Calculated properties

Formula & Space group & Theory & Result \\
\hline
Cs$_{4}$BeSb$_{2}$ & No. 166 & r²SCAN+rVV10 & effective mass of electrons 0.38 m_e \\
Rb$_{2}$NaPaTe$_{4}$ & No. 10 & r²SCAN+rVV10 & electron DOS effective mass 17 m_e; N$_{c}$ at room temperature 1.7e+21 cm⁻³; energy difference between the first and second conduction bands 0.00 eV; m$_{h}$ 2.1 m_e; DOS effective mass m*$_{DOS}$ (holes) 3.2 m_e; valence band effective density of states N$_{v}$ at room temperature 1.5e+20 cm⁻³ \\
Dy$_{2}$CdGe$_{2}$ & No. 127 & r²SCAN & 450 nm reflectance 49 %; 550 nm reflectance 50 %; 633 nm reflectance 47 %; 650 nm reflectance 46 % \\
Zr$_{3}$N$_{2}$ & No. 166 & r²SCAN & stiffness coefficient c$_{11}$ 383 GPa; stiffness coefficient c$_{12}$ 93.5 GPa; stiffness coefficient c$_{13}$ 113 GPa; stiffness coefficient c$_{33}$ 358 GPa; stiffness coefficient c$_{44}$ 79.5 GPa; stiffness coefficient c$_{14}$ -36.8 GPa \\